Calculations on the reaction MoHCp(CO)3* → MoH(cyclo[CCHCHCHCH])(CO)3* + H* on Mo(110) with harmonic transition-state theory on rev-vdW-DF2 (remark: this method missed its lab check on barriers; a much lower path may exist; it probably has a faster way to split) yield a log10 of the forward rate constant in s⁻¹ (200 °C) of -2.4, a log10 of the forward rate constant in s⁻¹ (300 °C) of 0.5, a log10 of the forward rate constant in s⁻¹ (400 °C) of 2.5, a log10 of the backward rate constant in s⁻¹ (300 °C, per site at unit coverages) of -2.8 and a log10 of the reaction probability per collision from the gas (300 °C) of 0.0.